Simulation summary

According to rev-vdW-DF2//r2SCAN+rVV10, BCl3 on the bare surface of amorphous HfO2 (coverage 0.84 per nm², reacted: split into BCl2 (on Hf and O) and Cl (on Hf), 1 B-Cl bond opened) (remark: not checked against measurements; one small patch, and a learned potential made the glass; other products may be lower) has an adsorption energy of the reacted state relative to the gas-phase molecule (negative if exothermic) of -3.00 eV.
At the ωB97M-V//r2SCAN+rVV10 level, NF3 on H-terminated Si(110), all top-layer Si dangling bonds capped by H (coverage 0.80 per nm², reacted: split into NHF2 (with H from the surface, unbound) and F (on Si), 1 F-N bond opened) (remark: not checked against measurements; other products may be lower) shows an adsorption energy of the reacted state relative to the gas-phase molecule (negative if exothermic) of -3.44 eV.
At the ωB97M-V//r2SCAN+rVV10 level, trisilylamine adsorbed on bare β-Si3N4(0001) (coverage 0.67 per nm², reacted: split into Si3NH6 (on N and Si) and 3 × H (on Si), 3 Si-H bonds opened) (remark: not checked against measurements; the surface is metastable, as it has a lower form; other products may be lower) shows an adsorption energy of the reacted state relative to the gas-phase molecule (negative if exothermic) of -8.51 eV.
At the ωB97M-V//r2SCAN+rVV10 level, NH2 on chlorinated α-Al2O3(0001) (5.1 nm⁻² terminal Cl, 5.1 nm⁻² bridging OH) (coverage 0.73 per nm², reacted: NH3 (with H from the surface, unbound)) (remark: not checked against measurements; other products may be lower) shows an adsorption energy of the reacted state relative to the gas-phase molecule (negative if exothermic) of -1.40 eV.
At the rev-vdW-DF2//r2SCAN+rVV10 level, SiHMe3 adsorbed on bare GaN(10-10) (coverage 1.01 per nm², reacted: split into SiC2H7 (on N) and CH3 (on Ga), 1 Si-C bond opened) (remark: not checked against measurements; other products may be lower) shows an adsorption energy of the reacted state relative to the gas-phase molecule (negative if exothermic) of -2.47 eV.
According to rev-vdW-DF2//r2SCAN+rVV10, SiMe4 adsorbed on bare bixbyite In2O3(111) (coverage 0.56 per nm², reacted: split into SiC3H9 (on O) and CH3 (on O), 1 Si-C bond opened) (remark: not checked against measurements; electrons probably enter the slab's conduction band, so it's sensitive to the cell and method; other products may be lower) has an adsorption energy of the reacted state relative to the gas-phase molecule (negative if exothermic) of -0.90 eV.
At the ωB97M-V//r2SCAN+rVV10 level, SiH2I2 on Ge(100)-(2×1) bearing an OH–H pair on every dimer in the same-side (non-alternating) arrangement along the row (coverage 0.78 per nm², reacted: split into SiO2H3I (with H2O2 from the surface, unbound), H (on Ge) and I (on Ge), 1 Si-H and 1 I-Si bonds opened) (remark: not checked against measurements; other products may be lower) shows an adsorption energy of the reacted state relative to the gas-phase molecule (negative if exothermic) of -2.92 eV.
At the rev-vdW-DF2//r2SCAN+rVV10 level, SiHCl3 on clean hexagonal La2O3(0001) (coverage 0.83 per nm², reacted: split into SiHCl2 (on La and O) and Cl (on La), 1 Si-Cl bond opened) (remark: not checked against measurements; other products may be lower) shows an adsorption energy of the reacted state relative to the gas-phase molecule (negative if exothermic) of -2.24 eV.
According to ωB97M-V//r2SCAN+rVV10, OH adsorbed on GaAs(110), with one OH on each top Ga and one H on each top As (coverage 0.74 per nm², reacted: OH2 (with H from the surface, unbound)) (remark: not checked against measurements; the surface is metastable, as it has a lower form; other products may be lower) has an adsorption energy of the reacted state relative to the gas-phase molecule (negative if exothermic) of -2.65 eV.
According to rev-vdW-DF2//r2SCAN+rVV10, SiMe4 adsorbed on bare rutile SnO2(110) (coverage 0.78 per nm², reacted: split into SiC3H9 (on O) and CH3O (with O from the surface, unbound), 1 Si-C bond opened) (remark: not checked against measurements; electrons probably enter the slab's conduction band, so it's sensitive to the cell and method; depends on the slab's thickness; other products may be lower) has an adsorption energy of the reacted state relative to the gas-phase molecule (negative if exothermic) of -1.12 eV.
According to r2SCAN+rVV10, HNMe2 adsorbed on α-quartz SiO2(10-10) with 7.6 vicinal silanols per nm² (coverage 0.76 per nm², reacted: C2H8N (with H from the surface, unbound)) (remark: this method missed its lab check; other products may be lower) has an adsorption energy of the reacted state relative to the gas-phase molecule (negative if exothermic) of -1.03 eV.
At the r2SCAN+rVV10 level, SiHMe3 adsorbed on bare θ-TaN(0001), ending in Ta (coverage 1.12 per nm², reacted: split into SiC3H9 (on Ta) and H (on Ta), 1 Si-H bond opened) (remark: this method missed its lab check; the surface is metastable, as it has a lower form; other products may be lower) shows an adsorption energy of the reacted state relative to the gas-phase molecule (negative if exothermic) of -3.37 eV.